First-principles data

When a film of In2S3(001) on NaCl(100) is calculated with r2SCAN+rVV10, the work of separation W_sep is 0.528 J/m², the smallest cross-interface atomic separation is 2.77 Å and the dipole-induced potential shift at the interface is 0.938 eV.
We ran r2SCAN+rVV10 on a film of Nb(110) on cubic CdS(110) (remark: this method failed a lab check: work of separation) and found that its work of separation W_sep is 2.39 J/m².
We ran r2SCAN+rVV10 with HSE06 band edges on ZnGeO3(0001)/SnSb2Te4(0001) and found that its valence band step from SnSb2Te4 to ZnGeO3 is -2.34 eV and its conduction band step from SnSb2Te4 to ZnGeO3 is 1.91 eV.
We ran r2SCAN+rVV10 with HSE06 band edges on monolayer SnSe2 on Co(10-10) (remark: the sheet didn't stay whole; this method failed a lab check: a barrier's change between two contacts, against spectra) and found that its n-type barrier height is 0.427 eV and its p-type barrier height is 1.01 eV.